With PBEsol, we obtain for Cu_Cr in Cr2GaC MAX phase (1 in every 16 substituted) (remark: doubtful) a DOS within ~0.4 eV of E_F of 0.789 states/eV per atom, a spin polarisation of the electronic states near the Fermi level of 6.72 %, a total spin magnetic moment of the cell of 2.329 μB and a maximum site-projected spin moment of 0.621 μB. Calculations on V_Zn^0 (site 2 of 3) in Sr5Zn6 (Cmmm, #65) (supercell size: 33 atoms) with MS1 yield a DOS within ~0.4 eV of E_F of 0.815 states/eV per atom. Calculations on La6CN2 (P-1, #2) with PBEsol yield a unit cell dimension a of 3.637 Å, a b-axis lattice constant of 7.677 Å, a unit cell dimension c of 8.997 Å, a theoretical density of 6.283 g/cc, a mean nearest-neighbor separation of 2.509 Å and a smallest interatomic separation of 2.497 Å. Calculations on Ru2Ir2CuAl3 (11-20) (R-3m, #166) (thickness t = 10.5 Å) with r2SCAN yield a surface energy per unit area of 2.44 J/m2. With HSE06, we obtain for V5Cr4Zn (110) (P4/mmm, #123) (thickness t = 8.2 Å) a theoretical E_g of 0.00 eV. With r2SCAN, we obtain for MgLaSn (P4/nmm) a mean atomic volume of 28.5 Å³/atom. Calculations on Ti2Pt3Zn2 (0001) (R-3m, #166) (thickness t = 13.2 Å) with PBEsol yield a DOS within ~0.2 eV of E_F of 0.479 states/eV per atom. Calculations on Ca substituting for K (site 3 of 3) in K3NaZn2Sn2 (Pm) (1 in 12) with r2SCAN+rVV10 (remark: doubtful) yield a substitution energy E_sub of -0.20 eV. Calculations on Sc2MnGe2 (100) (P4/mbm, #127) (thickness t = 9.8 Å) with HSE06 (remark: not the ground state) yield a theoretical E_g of 0.00 eV. Calculations on Cu_Hf^0 in Cu2HfSe3 (P21/m, #11) (supercell size: 24 atoms) with HSE06+D3(BJ) (remark: doubtful: a missing or small moment may come from starting with too little spin, or none) yield a theoretical largest gap near E_F of 0.767 eV, a theoretical occupied-unoccupied gap of 0.000 eV, a total spin magnetic moment of the cell of 0.000 μB and a maximum site-projected spin moment of 0.000 μB. With MACE-MPA-0 (machine-learned potential), we obtain for MoGaO4 (I41md, #109) a G_VRH of 78.71 GPa, a polycrystalline Young's modulus (Hill) of 206.6 GPa, an elastic stiffness coefficient c11 of 329.6 GPa, an elastic stiffness coefficient c12 of 60.22 GPa, an elastic stiffness coefficient c13 of 140.8 GPa and an elastic stiffness coefficient c33 of 318.3 GPa. Calculations on TiW3 (R-3m, #166) with v2-sregTM yield a DOS within ~0.2 eV of E_F of 0.890 states/eV per atom and a mean Fermi velocity ⟨v_F⟩ of 4.598 10⁵ m/s. Calculations on Hg2NbF6 (P-31m, #162) with PBEsol yield a DOS within ~0.4 eV of E_F of 0.094 states/eV per atom. With HSE06, we obtain for Zr_Sc in LiSc2RuO6 (P21/c, #14) (1 in every 8 substituted) (remark: not the ground state) a substitution energy E_sub of -0.81 eV. With PBEsol+DMFT, we obtain for cubic Laves phase TaCo2 a largest screened d-shell local moment in the paramagnetic phase of 0.263 μB and a largest instantaneous d-shell moment m_inst of 1.499 μB. Calculations on I_Te (site 2 of 3) in Sc3SiTe2 (C2/m, #12) (1 in every 12 substituted) with PBEsol yield a substitution energy E_sub of 0.51 eV.